Crystal	Space group	Functional	E_vac − EF [eV]
Sc₈C₂N₃(2 2 1) surface	C2/m, no. 12	r²SCAN	2.83
Pd₈Ge₂As(4 0 1̄) surface	C2/m, no. 12	r²SCAN	4.53